| compound | space group | system | method | formation energy per atom [eV/atom] |
|---|---|---|---|---|
| monoclinic Cr2SiOSe4 | C2/m | - | r2SCAN+rVV10 | -1.11 |
| monoclinic TiSc2N2 | P2_1/m | - | r²SCAN | -1.67 |
| CoZn | P21/m | - | r²SCAN | 0.01 |
| Hg3Bi2P4 | P1 | - | r2SCAN+rVV10 | 0.02 |
| monoclinic Fe12V5O30P | C2 | - | r2SCAN+U | -1.96 |
| CaAs2Se4 | C2/c | - | r²SCAN | -0.65 |
| hexagonal VNi2Ge | P6_3/mmc | - | GGA-PBEsol | -0.29 |
| orthorhombic Al4As2Se3 | Imm2 | - | r2SCAN+rVV10 | -0.81 |
| monoclinic SiN2O7 | Pc | - | r2SCAN+rVV10 | -1.04 |
| monoclinic Sn5Zn3Ir2 | C2/c | spin polarisation off | r²SCAN | -0.22 |
| tetragonal GaMn6Ge | I-4m2 | - | GGA-PBEsol | 0.01 |
| Y5ThCo3C6 | Imm2 | - | r²SCAN | -0.32 |
| monoclinic GaZnCN3 | Cc | - | HSE06+D3 | -0.23 |
| tetragonal HfAg2GeO5 | P4/nmm | - | r²SCAN | -1.81 |
| monoclinic Sn2TiO4 | P2_1/c | spin polarisation off | r2SCAN+rVV10 | -2.23 |
| trigonal K6RbCs2P3 | P-3m1 | - | LAK | -0.32 |
| monoclinic Mo2AlN5 | P2/c | - | r²SCAN | -0.45 |
| orthorhombic Sn2HfO6 | Cmmm | - | r2SCAN+rVV10 | -2.57 |
| monoclinic Nb4Rh2O15 | C2/c | - | r²SCAN | -2.08 |
| hexagonal Fr2Te | P6_3/mmc | - | r2SCAN+rVV10 | -1.17 |
| tetragonal Pd2IrFe | P4/mmm | - | r²SCAN | -0.02 |
| triclinic AuAgO2H2 | P1 | - | r2SCAN+rVV10 | -0.59 |
| orthorhombic Ba3NaGe5 | Fdd2 | - | HSE | -0.46 |
| TiAuP | Pm | - | r2SCAN+rVV10 | -0.84 |
| ZnSnS | Pmm2 | - | r2SCAN+rVV10 | -0.57 |
| ScAu2Al2 | Pbcm | no spin | r²SCAN | -0.66 |
| Ca3CTe | C2/m | - | r²SCAN | -0.69 |
| WNi3 | Pmmn | no spin | r²SCAN | -0.07 |
| Heusler AlVFe2 | - | - | r²SCAN | -0.26 |
| rhombohedral Ru8Ti5Zr3Sr8K8O48 | R3m | - | r²SCAN | -2.46 |
| orthorhombic Rh2FeCuO5 | Cmc2_1 | - | r2SCAN+U | -1.08 |
| ScWP2 | P21/c | - | r2SCAN+rVV10 | -0.98 |